When C14 Laves phase CsNa2 (space group P63/mmc) is calculated with r²SCAN (remark: metallic, and in good metals electrons carry most of the heat), the carrier thermal conductivity at 300 K according to the Wiedemann–Franz law is 21 W/(m K), the K/G is 1.92, the longitudinal wave speed cL is 2.09 km/s, the vt is 1.16 km/s, the Debye-averaged speed of sound is 1.29 km/s, the Debye temperature TD is 99 K and the κ_min is 0.16 W/(m K). When VW2Al8 (space group C2/m) is calculated with r²SCAN, the magnitude of the V spin magnetic moment with spin-orbit coupling is 0.42 Bohr magnetons and the total ms (with SOC) is 0.79 μB per formula unit.